- amorphous InGaZnO4 slab bearing 6.9 OH per square nanometer of surface, band of the bend of OH bonded to two Zn (mixed with the bend of OH bonded to Ga; the higher in wavenumber of 2 such; one mode per cell) at the reacting site after the step O-H* + O-ZnEt* → (O)2Zn* + C2H6 (earlier: ZnEt2 binds at O-H and loses Et as C2H6), cell area 1.2 nm²: DFT (PBEsol) (remark: not checked against measurements; one small patch, and a learned potential made the glass; the product may have lower forms; rough, from few k-points) infrared intensity (per cell, summed over both in-plane directions) 160 km/mol